Calculated properties

| Crystal | Symmetry | System | Method | Remark | Result |
|---|---|---|---|---|---|
| ordered Mg₀.₅Zn₀.₂₅Hg₀.₂₅Se | Cm, No. 8 | +2% uniaxial strain along [100] | DFT (PBEsol) | - | strain energy per atom 1.900 meV per atom; σ_uniaxial (tensile > 0) 1.210 GPa |
| BiPbAu | P3m1, No. 156 | +2% biaxial strain in the (0001) plane, other dimensions held | DFT (PBEsol) | doubtful | strain energy per atom 4.029 meV per atom |
| SnPbSeTe | Pmm2, No. 25 | -1.2% biaxial strain in the (001) plane | r2SCAN meta-GGA | - | strain energy per atom 2.502 meV per atom; mean in-plane stress (negative in compression) -1.084 GPa |
| FeSc₂Mg | P4/mmm, No. 123 | -1% biaxial strain in the (001) plane | SevenNet-0 (machine-learned potential) | - | strain energy per atom 1.183 meV per atom; mean in-plane stress (negative in compression) -0.970 GPa |
| ordered Mg₀.₂Cd₀.₈S₀.₆Te₀.₄ | R3m, No. 160 | -3% uniaxial strain along [0001] | r2SCAN meta-GGA | - | strain energy per atom 5.064 meV per atom; σ_uniaxial (tensile > 0) -1.732 GPa |
| HRhS₂ | Pmn2₁, No. 31 | +1.6% biaxial strain in the (010) plane | r2SCAN+D3(BJ) | - | strain energy per atom 4.439 meV per atom; mean in-plane stress (negative in compression) 2.867 GPa |
| Sc₂CoO | R3̄m, No. 166 | -3% uniaxial strain along [0001], other dimensions held | PET-OMat-S (machine-learned potential) | - | strain energy per atom 7.722 meV per atom; σ_uniaxial (tensile > 0) -5.763 GPa |
| C₁₃H₁₀N₄O₅ | C2, No. 5 | +3% biaxial strain in the (010) plane | r2SCAN+D3(BJ) | - | strain energy per atom 1.492 meV per atom; mean in-plane stress (negative in compression) 0.754 GPa |
| Ni₄Zr₃Ge₄ | Immm, No. 71 | +1.2% biaxial strain in the (001) plane | SevenNet-l3i5 (machine-learned potential) | - | strain energy per atom 3.630 meV per atom; mean in-plane stress (negative in compression) 3.108 GPa |
| Cu₅Ag₃ | P2/m, No. 10 | +3% biaxial strain in the (001) plane, other dimensions held | r2SCAN meta-GGA | - | strain energy per atom 18.36 meV per atom; mean in-plane stress (negative in compression) 6.938 GPa |
| V2WSiGe5 | P1 | -3.6% uniaxial strain along [010] | PET-MAD-S 1.6 (machine-learned potential) | - | strain energy per atom 17.95 meV per atom; σ_uniaxial (tensile > 0) -11.76 GPa |
| LuHI₂ | P6₃/mmc, No. 194 | -0.8% uniaxial strain along [11-20] | PET-MAD-S 1.6+D3(BJ) (machine-learned potential) | - | strain energy per atom 0.409 meV per atom; σ_uniaxial (tensile > 0) -0.718 GPa |
| phi-AgIn2 | I4/mcm | +0.5% uniaxial strain along [110] | MACE-MPA-0 (machine-learned potential) | - | strain energy per atom 0.053 meV per atom; σ_uniaxial (tensile > 0) 0.148 GPa |
| cubic perovskite TaSrO₃ | - | +3% biaxial strain in the (110) plane | PET-MAD-S 1.6 (machine-learned potential) | - | strain energy per atom 21.07 meV per atom; mean in-plane stress (negative in compression) 8.206 GPa |
| C6H3I2NSe3 | P-1 | +3% uniaxial strain along [010] | rVV10 | - | strain energy per atom 0.506 meV per atom; σ_uniaxial (tensile > 0) 0.285 GPa |
| PbSrCu₂Lu₂S₆ | Amm2, No. 38 | -1.5% uniaxial strain along [100] | MACE-MPA-0 (machine-learned potential) | - | strain energy per atom 1.416 meV per atom; σ_uniaxial (tensile > 0) -1.453 GPa |
| Al₁₂Pt₃Co | P4/mmm, No. 123 | -2.25% biaxial strain in the (001) plane, other dimensions held | EAM (force field) | - | strain energy per atom 15.64 meV per atom; mean in-plane stress (negative in compression) -7.634 GPa |
| HTT NiLa₂O₄ | - | -1% biaxial strain in the (001) plane | MACE-MPA-0 (machine-learned potential) | - | strain energy per atom 1.985 meV per atom; mean in-plane stress (negative in compression) -2.372 GPa |
| CaOF | C2/m, No. 12 | +3.6% biaxial strain in the (001) plane, other dimensions held | PBEsol+D3(BJ)-ATM | - | strain energy per atom 20.60 meV per atom; mean in-plane stress (negative in compression) 6.634 GPa |
| NiCoCaGe₂ | I4̄m2, No. 119 | -3% biaxial strain in the (001) plane, other dimensions held | r2SCAN meta-GGA | doubtful | strain energy per atom 21.85 meV per atom; mean in-plane stress (negative in compression) -7.596 GPa |
| ZnIrCrTi | F4̄3m, No. 216 | -3% uniaxial strain along [001], other dimensions held | PET-OMat-S (machine-learned potential) | - | strain energy per atom 10.74 meV per atom; σ_uniaxial (tensile > 0) -8.240 GPa |
| Al₂Cu₄NiTi | Pmmm, No. 47 | +2% biaxial strain in the (010) plane | SevenNet-0 (machine-learned potential) | doubtful: it relaxed to a cell whose proportions differ from the given one's by over 8% | strain energy per atom 5.285 meV per atom; mean in-plane stress (negative in compression) 3.380 GPa |
| Mo₂W₃Ta₂ | R3̄m, No. 166 | -1% biaxial strain in the (0001) plane | EAM (force field) | - | strain energy per atom 4.663 meV per atom; mean in-plane stress (negative in compression) -4.596 GPa |
| Ni₈Pt₂FeMn₅ | P1̄, No. 2 | -3% biaxial strain in the (001) plane, other dimensions held | SevenNet-l3i5 (machine-learned potential) | - | strain energy per atom 21.48 meV per atom; mean in-plane stress (negative in compression) -10.38 GPa |
| In₂ZnAg | R3̄m, No. 166 | -2.4% biaxial strain in the (0001) plane | HSE06 hybrid DFT | - | strain energy per atom 9.852 meV per atom; mean in-plane stress (negative in compression) -3.212 GPa |
| Pb₃HgSe₂Te₂ | Cmmm, No. 65 | -2.4% biaxial strain in the (010) plane | GFN1-xTB (tight binding) | - | strain energy per atom 26.55 meV per atom; mean in-plane stress (negative in compression) -6.869 GPa |
| scheelite LuNbO4 | I41/a | +2.4% biaxial strain in the (001) plane, other dimensions held | r2SCAN meta-GGA | doubtful: two programs disagree under PBEsol | strain energy per atom 15.14 meV per atom |
| Fe₈V | I4/mmm, No. 139 | +1.5% biaxial strain in the (001) plane | MACE-MPA-0 (machine-learned potential) | - | strain energy per atom 4.423 meV per atom; mean in-plane stress (negative in compression) 3.939 GPa |
| GaIn₅Se₆ | Cm, No. 8 | +2% biaxial strain in the (001) plane, other dimensions held | PET-OMAD-S+D3(BJ) (machine-learned potential) | - | strain energy per atom 6.192 meV per atom; mean in-plane stress (negative in compression) 1.794 GPa |
| hexagonal close-packed Ru | - | +1.6% biaxial strain in the (0001) plane, other dimensions held | EAM (force field) | - | strain energy per atom 6.137 meV per atom; mean in-plane stress (negative in compression) 3.755 GPa |
| InGa3Sb3As | R3m | -3% uniaxial strain along [11-20], other dimensions held | vdW-DF2 | - | strain energy per atom 6.596 meV per atom; σ_uniaxial (tensile > 0) -2.148 GPa |
| Pt₃Pd₅V₄ | C2, No. 5 | +3% biaxial strain in the (001) plane | PET-OMat-S (machine-learned potential) | - | strain energy per atom 19.16 meV per atom; mean in-plane stress (negative in compression) 6.742 GPa |